We ran PBEsol+DMFT on MnFe₂ZnN (space group No. 123) (+1% biaxial strain in the (110) plane) and found that its maximum long-time d-shell magnetic moment in the paramagnetic phase is 3.071 Bohr magnetons and its largest instantaneous d-electron local moment is 3.334 Bohr magnetons.
We ran PBEsol+DMFT on ZnRuAs (space group P4/nmm) and found that its maximum long-time d-shell magnetic moment in the paramagnetic phase is 0.070 Bohr magnetons, its largest instantaneous d-electron local moment is 1.427 Bohr magnetons and its quasiparticle mass enhancement is 1.086.
We ran PBEsol+DMFT on Rh₂Co₃Ni (space group No. 12) (+1% uniaxial strain along [001]) and found that its maximum long-time d-shell magnetic moment in the paramagnetic phase is 0.997 Bohr magnetons, its largest instantaneous d-electron local moment is 1.715 Bohr magnetons and its quasiparticle mass enhancement is 2.233.
When HfTi₂C₂ (space group No. 71) is calculated with PBEsol+DMFT, the maximum long-time d-shell magnetic moment in the paramagnetic phase is 0.061 Bohr magnetons, the largest instantaneous d-electron local moment is 1.504 Bohr magnetons and the quasiparticle mass enhancement is 1.094.
When SrRu₂O₆ (space group No. 162) (+1.6% biaxial strain in the (10-10) plane) is calculated with PBEsol+DMFT, the maximum long-time d-shell magnetic moment in the paramagnetic phase is 0.845 Bohr magnetons, the largest instantaneous d-electron local moment is 1.874 Bohr magnetons and the quasiparticle mass enhancement is 2.006.
When NiMn (space group No. 166) is calculated with PBEsol+DMFT, the maximum long-time d-shell magnetic moment in the paramagnetic phase is 3.220 Bohr magnetons and the largest instantaneous d-electron local moment is 3.464 Bohr magnetons.
We ran PBEsol+DMFT on WMn₂Pt (space group No. 123) (-0.8% uniaxial strain along [110]) and found that its maximum long-time d-shell magnetic moment in the paramagnetic phase is 0.994 Bohr magnetons, its largest instantaneous d-electron local moment is 2.209 Bohr magnetons and its quasiparticle mass enhancement is 2.237.
We ran PBEsol+DMFT on WPtRu (space group No. 129) and found that its maximum long-time d-shell magnetic moment in the paramagnetic phase is 0.147 Bohr magnetons, its largest instantaneous d-electron local moment is 1.588 Bohr magnetons and its quasiparticle mass enhancement is 1.125.
We ran PBEsol+DMFT on Ta₃Nb₂W (space group No. 65) and found that its maximum long-time d-shell magnetic moment in the paramagnetic phase is 0.135 Bohr magnetons, its largest instantaneous d-electron local moment is 1.734 Bohr magnetons and its quasiparticle mass enhancement is 1.049.
We ran PBEsol+DMFT on ZrTaNb₂ (space group No. 225) and found that its maximum long-time d-shell magnetic moment in the paramagnetic phase is 0.193 Bohr magnetons, its largest instantaneous d-electron local moment is 1.768 Bohr magnetons and its quasiparticle mass enhancement is 1.082.
We ran PBEsol+DMFT on Re2CoGa (space group F-43m) and found that its maximum long-time d-shell magnetic moment in the paramagnetic phase is 0.936 Bohr magnetons, its largest instantaneous d-electron local moment is 1.608 Bohr magnetons and its quasiparticle mass enhancement is 2.339.
We ran PBEsol+DMFT on TiAuZn (space group No. 99) and found that its maximum long-time d-shell magnetic moment in the paramagnetic phase is 0.514 Bohr magnetons, its largest instantaneous d-electron local moment is 1.751 Bohr magnetons and its quasiparticle mass enhancement is 1.458.
We ran PBEsol+DMFT on ZrTiNbAu (space group No. 99) and found that its maximum long-time d-shell magnetic moment in the paramagnetic phase is 0.188 Bohr magnetons, its largest instantaneous d-electron local moment is 1.761 Bohr magnetons and its quasiparticle mass enhancement is 1.121.
When C54 TiSi2 (space group Fddd) (-3.6% biaxial strain in the (001) plane) is calculated with PBEsol+DMFT, the maximum long-time d-shell magnetic moment in the paramagnetic phase is 0.072 Bohr magnetons, the largest instantaneous d-electron local moment is 1.645 Bohr magnetons and the quasiparticle mass enhancement is 1.090.
When NbTa₂ (space group No. 227) is calculated with PBEsol+DMFT, the maximum long-time d-shell magnetic moment in the paramagnetic phase is 0.103 Bohr magnetons, the largest instantaneous d-electron local moment is 1.758 Bohr magnetons and the quasiparticle mass enhancement is 1.045.
When CoAl₃ (space group No. 194) is calculated with PBEsol+DMFT, the maximum long-time d-shell magnetic moment in the paramagnetic phase is 0.035 Bohr magnetons, the largest instantaneous d-electron local moment is 1.310 Bohr magnetons and the quasiparticle mass enhancement is 1.113.
When HfTiSi (space group No. 139) is calculated with PBEsol+DMFT, the maximum long-time d-shell magnetic moment in the paramagnetic phase is 0.285 Bohr magnetons, the largest instantaneous d-electron local moment is 1.655 Bohr magnetons and the quasiparticle mass enhancement is 1.232.
We ran PBEsol+DMFT on Nb₅Pt (space group No. 65) and found that its maximum long-time d-shell magnetic moment in the paramagnetic phase is 0.081 Bohr magnetons, its largest instantaneous d-electron local moment is 1.737 Bohr magnetons and its quasiparticle mass enhancement is 1.096.
We ran PBEsol+DMFT on YTiB₄ (space group No. 47) and found that its maximum long-time d-shell magnetic moment in the paramagnetic phase is 0.094 Bohr magnetons, its largest instantaneous d-electron local moment is 1.534 Bohr magnetons and its quasiparticle mass enhancement is 1.064.
When Mn₅SSe₃Te (space group No. 160) (on the lattice of Zn5SSe3Te) is calculated with PBEsol+DMFT, the maximum long-time d-shell magnetic moment in the paramagnetic phase is 4.372 Bohr magnetons and the largest instantaneous d-electron local moment is 4.428 Bohr magnetons.
When D03 Fe₃Ga (+6.75% shear strain between [001] and [110]) is calculated with PBEsol+DMFT, the maximum long-time d-shell magnetic moment in the paramagnetic phase is 2.339 Bohr magnetons and the largest instantaneous d-electron local moment is 2.622 Bohr magnetons.
We ran PBEsol+DMFT on CaRuPtSi₂ (space group No. 119) and found that its maximum long-time d-shell magnetic moment in the paramagnetic phase is 0.050 Bohr magnetons, its largest instantaneous d-electron local moment is 1.391 Bohr magnetons and its quasiparticle mass enhancement is 1.046.
We ran PBEsol+DMFT on MoV₂S₆ (space group No. 148) and found that its maximum long-time d-shell magnetic moment in the paramagnetic phase is 0.350 Bohr magnetons, its largest instantaneous d-electron local moment is 1.847 Bohr magnetons and its quasiparticle mass enhancement is 1.308.
We ran PBEsol+DMFT on HfZrMoIr (space group No. 216) and found that its maximum long-time d-shell magnetic moment in the paramagnetic phase is 0.208 Bohr magnetons, its largest instantaneous d-electron local moment is 1.689 Bohr magnetons and its quasiparticle mass enhancement is 1.102.